First-principles data

1. Mn4CrO8 in C2/m: r2SCAN+U nearest neighbours (Mn–O) 1.91 Å, nearest neighbours (Cr–O) 1.98 Å
2. CeZr2N4 in R-3m: r2SCAN electrons per atom (filled shells, N 2p) 4.0, band centre from the valence band top (filled shells, N 2p) -2.42 eV
3. Sc6PdP2Se3 in C2/m: r2SCAN formation energy -1.62 eV/atom
4. Mg3ZnV8O16 in C2: HSE06 sizes of the largest moments within atomic spheres (V) 1.52 μB
5. monoclinic PtLa3Ge3 in C2/m, #12: r2SCAN magnetisation 0.057 T, spin polarisation at Fermi level -22 %
6. orthorhombic RhTbSb in Pnma, #62: r2SCAN formation energy -1.13 eV/atom
7. triclinic C8H17NSSi in P-1, #2: HSE06 calculated band gap 3.89 eV
8. YHCl2 in P63/mmc: r2SCAN with spin–orbit coupling valence spin splitting 0.00 meV, valence spin splitting coefficient α 0.00 eV Å, conduction spin splitting 0.00 meV, conduction spin splitting coefficient α 0.00 eV Å
9. Ba2ZnGa3 in Fmmm: r2SCAN mean Bader charge (Ba) 1.22 e, mean Bader charge (Zn) -0.44 e, mean Bader charge (Ga) -0.66 e
10. Y4Si3 in I-43d: r2SCAN permittivity at 633 nm (ε1) 2.4, permittivity at 633 nm (ε2) 17
11. monoclinic BaFrSbS4 in P21/m, #11: r2SCAN+rVV10 shifted to the HSE06 gap onset of direct absorption at 1 per μm 3.14 eV, calculated onset above band gap 0.04 eV, onset of direct absorption at 10 per μm 3.63 eV, direct absorption at 589 nm 0.00 per μm, efficiency of an ideal solar cell 0.5 μm thick by direct absorption 3.1 %
12. tetragonal Pt2NiTi in P4/mmm, #123: r2SCAN (remark: metallic, and in good metals electrons carry most of the heat) bulk over shear modulus 2.01, longitudinal sound speed 5.22 km/s, transverse sound speed 2.86 km/s, mean sound speed 3.18 km/s, Debye temperature 394 K, minimum lattice thermal conductivity 1.1 W/(m K)
13. monoclinic MnB2S4O16 in P21/c, #14: r2SCAN+U bulk modulus 43 GPa
14. orthorhombic Sn4Cu4Sr3 in Immm, #71: r2SCAN volume 24.8 Å³/atom
15. Y8SbP3Te4 in R-3m: r2SCAN+rVV10 band centre from the Fermi level (filled shells, P 3p) -3.37 eV, electrons per atom (filled shells, Te 5s) 1.6, band centre from the Fermi level (filled shells, Te 5s) -12.35 eV, electrons per atom (filled shells, Te 5p) 4.6, band centre from the Fermi level (filled shells, Te 5p) -3.98 eV
16. cubic GaCuPtIr in F-43m, #216: r2SCAN states at the Fermi level per eV per atom of its element (Ir 5d) 0.61, states at the Fermi level per eV per atom of its element (Pt 5d) 0.29, states at the Fermi level per eV per atom of its element (Cu 3d) 0.17, states at the Fermi level per eV per atom of its element (Ga 4s) 0.017, states at the Fermi level per eV per atom of its element (Ga 4p) 0.10
17. tetragonal Sn2HgMgP4 in I-4, #82: r2SCAN+rVV10 electron density of states mass 0.097 m_e, effective density of conduction states at 300 K 7.5e+17 per cm³, distance to the next conduction band 0.87 eV, hole mass 0.52 m_e, hole density of states mass 1.3 m_e, effective density of valence states at 300 K 3.9e+19 per cm³
18. orthorhombic FeSrBaO4 in Cmcm, #63: r2SCAN+U log moment slope with log volume 0.18, hydrostatic bulk modulus 111 GPa
19. orthorhombic IrCo3 in Imm2, #44: r2SCAN magnetisation 1.48 T, spin polarisation at Fermi level -37 %
20. monoclinic VCr2S4 in C2/m, #12: r2SCAN bulk modulus 80 GPa
21. cubic VTa3Ba4O12 in Im-3m, #229: r2SCAN+U states at the Fermi level 0.14 per eV per atom
22. orthorhombic ZnY4S2 in Cmcm, #63: r2SCAN quadrupole coupling size (S) 0.879 MHz, highest NQR line (S) 0.489 MHz
23. monoclinic YPb2TlCl8 in P2/m, #10: r2SCAN+rVV10 distance to the next valence band 0.37 eV
24. triclinic C20H30Li2N2O12 in P-1, #2: r2SCAN+rVV10 quadrupole coupling size (N) 4.38 MHz, highest NQR line (N) 3.69 MHz